| compound | system | theory | remark | QCC C_Q for Zn-67 [MHz] |
|---|---|---|---|---|
| amorphous InGaZnO4 | Zn atom (bonded to 3 O; to 4 O without the defect; 2.50 Å from the defect) at an O vacancy (charge 0; the missing O was bonded to 2 In, 1 Ga and 1 Zn; nearest metals Ga at 1.4 Å, In at 2.0 Å, Zn at 2.5 Å, In at 2.7 Å and Zn at 3.2 Å) | LAK on r2SCAN geometries | such values missed their lab check; a learned potential made the glass | 46.5 |